DFT results

cubic SnO₂ (Pa3̄, No. 205), +1% (111) biaxial strain | PBE (remark: doubtful) | harmonic mean of the directional hole effective masses 2.610 m0
thortveitite-type Mg₂As₂O₇, +1% uniaxial deformation along [100] | WC (remark: doubtful) | harmonic mean of the directional hole effective masses 2.551 m0
NaScZn₄P₄ (P2/m, No. 10) | r2SCAN | harmonic mean of the directional hole effective masses 0.231 m0 | Hill shear modulus 50.53 GPa | VRH Young's modulus 124.4 GPa | isotropic Poisson ratio (VRH) 0.231 | longitudinal wave speed cL in a polycrystal 5.834 km s⁻¹
Sr₂TiSnO₆ (I4/m, No. 87) | PBEsol (remark: doubtful) | harmonic mean of the directional hole effective masses 1.769 m0
Lu2O2S (P-3m1) | PBE (remark: doubtful) | harmonic mean of the directional hole effective masses 0.930 m0
SnSi₅C₆ (Cm, No. 8) | revPBE | harmonic mean of the directional hole effective masses 0.568 m0
La₂LuAlO₆ (C2/m, No. 12), ε = +1.6% along [001], all other strain components zero | TPSS | harmonic mean of the directional hole effective masses 1.314 m0
Al3B5N8 (Pmm2) | LDA (remark: doubtful) | harmonic mean of the directional hole effective masses 1.094 m0